Computed values

Compound; Symmetry; Method; Result
MgCuGe; P4/nmm; r²SCAN; "imaginary part of the interband dielectric function at 3 eV 21; imaginary part of the interband dielectric function at 5 eV 6.9"
monoclinic Ta5Ru6Sn; P2/m; r²SCAN; "imaginary part of the interband dielectric function at 0.5 eV 37; imaginary part of the interband dielectric function at 0.75 eV 23; imaginary part of the interband dielectric function at 1 eV 24; imaginary part of the interband dielectric function at 1.25 eV 28; imaginary part of the interband dielectric function at 1.5 eV 30; imaginary part of the interband dielectric function at 2 eV 28"